According to HSE06, a neutral vacant antimony site (Va_Sb) (site 1 of 4) in ordered Ga0.25Al0.75Sb (space group P3m1, trigonal) (32-atom simulation cell) (remark: doubtful) has a total magnetic moment per cell of 0.500 Bohr magnetons and a maximum local spin moment of 0.037 Bohr magnetons.